DFT results

We ran r2SCAN+rVV10 on Al/Nb co-substituted Pca2₁ HfO2 (Al on 6.25% of cation sites, Nb on 6.25% of cation sites) (stress-free, one quasi-random Hf28Al2Nb2O64 cell) (remark: not checked against measurements) and found that its Hill-averaged bulk modulus is 206 GPa and its G_VRH is 110 GPa.

We ran LDA on Pca2_1 Hf0.5Zr0.5O2:(Al,Ge) with 6.25% Al and 3.12% Ge on the cation sublattice and 1.56% charge-compensating V_O on the O sublattice (stress-free, one quasi-random Zr15Hf14Al2GeO63 cell) (remark: not checked against measurements; uncertain, as one strain is very soft) and found that its Hill-averaged bulk modulus is 218 GPa and its G_VRH is 92 GPa.

We ran r2SCAN+rVV10 on Al-doped polar orthorhombic ZrO2 (Pca2₁) with Al on 6.25% of cation sites, compensating vacancies on 1.56% of O sites, and the dopants filling adjacent cation planes normal to b in turn (stress-free, Zr30Al2O63 cell) (remark: not checked against measurements) and found that its Hill-averaged bulk modulus is 195 GPa and its G_VRH is 91 GPa.

We ran LDA on polar o-ZrO2 with 12.5% of the cations replaced by Dy and 3.12% of the O sites left vacant as compensation (stress-free, one quasi-random Zr28Dy4O62 cell) (remark: not checked against measurements; a more distorted form of the stress-free polar phase is lower) and found that its Hill-averaged bulk modulus is 218 GPa and its G_VRH is 88 GPa.

When V-substituted orthorhombic Pca2_1 ZrO2 (V on 12.5% of cation sites) compensated by vacancies on 3.12% of cation sites (stress-free, one quasi-random Zr27V4O64 cell) is calculated with HSE06 (remark: not checked against measurements; the polar phase is strongly distorted; uncertain, as one strain is very soft), the Hill-averaged bulk modulus is 123 GPa and the G_VRH is 62 GPa.

We ran r2SCAN+rVV10 on polar orthorhombic (Pca21) ZrO2 with Al on 12.5% of the cation sites and F on 6.25% of the anion sites (stress-free, one quasi-random Zr28Al4O60F4 cell) (remark: not checked against measurements; the polar phase is strongly distorted; a more distorted form of the stress-free polar phase is lower; uncertain, as one strain is very soft) and found that its Hill-averaged bulk modulus is 176 GPa and its G_VRH is 69 GPa.

We ran r2SCAN+rVV10 on Lu/Ta co-substituted Pca2₁ Hf0.5Zr0.5O2 (Lu on 6.25% of cation sites, Ta on 6.25% of cation sites) (stress-free, one quasi-random Hf14Zr14Lu2Ta2O64 cell) (remark: not checked against measurements) and found that its Hill-averaged bulk modulus is 217 GPa and its G_VRH is 113 GPa.

When Pca2_1 ZrO2:(Y,Sc) with 3.12% Y and 3.12% Sc on the cation sublattice and 1.56% charge-compensating V_O on the O sublattice (stress-free, one quasi-random Zr30YScO63 cell) is calculated with r2SCAN+rVV10 (remark: not checked against measurements), the Hill-averaged bulk modulus is 209 GPa and the G_VRH is 102 GPa.

We ran r2SCAN on polar orthorhombic (Pca21) ZrO2 with Ce on 3.12% of the cation sites (stress-free, one quasi-random Zr31CeO64 cell) (remark: not checked against measurements) and found that its Hill-averaged bulk modulus is 204 GPa and its G_VRH is 104 GPa.

We ran HSE06 on Sc/Ta co-substituted Pca2₁ Hf0.5Zr0.5O2 (Sc on 12.5% of cation sites, Ta on 12.5% of cation sites) (stress-free, one quasi-random Hf12Zr12Sc4Ta4O64 cell) (remark: not checked against measurements) and found that its Hill-averaged bulk modulus is 198 GPa and its G_VRH is 110 GPa.

We ran PBEsol on polar orthorhombic (Pca21) Hf0.5Zr0.5O2 with Nb on 6.25% of the cation sites and N on 3.12% of the anion sites (stress-free, one quasi-random Hf15Zr15Nb2O62N2 cell) (remark: not checked against measurements) and found that its Hill-averaged bulk modulus is 211 GPa and its G_VRH is 107 GPa.

We ran PBEsol on polar orthorhombic (Pca21) ZrO2 with Se on 6.25% of the anion sites (stress-free, Zr32O60Se4 cell) (remark: not checked against measurements) and found that its Hill-averaged bulk modulus is 182 GPa and its G_VRH is 79 GPa.